Within ωB97M-V/SMD//B3LYP-D4, H3PO4 attack on an Al(OH)2(H2O)-PH2 cluster representing AlP with Al–P bond rupture in aqueous medium (3 additional explicit waters, etchant concentration 1 mol/L, via initial coordination of the entering group to the metal) (remark: this method missed its lab check; in ωB97M-V/SMD it lies below a neighboring minimum, so is no barrier from that side; includes the metal's uptake of water; the metal may hold too few waters) is found to have a Gibbs energy of activation for TS1 measured from the separated reactants (Al-O formation and H transfer, 25 °C) of 2.5 kJ/mol, a Gibbs free energy of TS2 (3 H transfers) relative to the separated reactants at 25 °C of 2.9 kJ/mol and a free energy of the Al–P bond-breaking transition state TS4 relative to the isolated reactants at 25 °C of -97.3 kJ/mol.

Within r2SCAN-D4/SMD//B3LYP-D4, the aqueous cleavage of the Si-Si bond of Si(SiH3)F2-SiH3 (a cluster model of silicon) by HF2⁻ (1 further explicit water, etchant at 1 mol/L, associative path) (remark: this method missed its lab check; no saddle was found, so a constrained structure stands in for it; in ωB97M-V/SMD it lies below a neighboring minimum, so is no barrier from that side; with so few waters the separated reactants lie too high, so the etchant seems too reactive) is found to have a Gibbs energy of activation for TS1 measured from the separated reactants (Si-F formation and H transfer, 25 °C) of 25.7 kJ/mol.